DFT results

FeMn2TiO6 in R3 by HSE06 -> calculated bandgap energy 0.00 eV
ZrCrSb in Pnma by PBEsol+DMFT -> calculated bandgap energy 0.00 eV
ZrTaMo2S8 in Pmm2, +2% biaxial strain in the (010) plane, other dimensions held by GFN1-xTB (tight binding) (remark: doubtful: it relaxed to a cell whose proportions differ from the given one's by over 8%) -> calculated bandgap energy 0.00 eV
copper aluminium ditelluride in Ama2, No. 40 by GGA-PBEsol -> calculated bandgap energy 0.00 eV; vs measured: CuAlTe2 (chalcopyrite, I-42d): band gap 2.06 eV (300 K)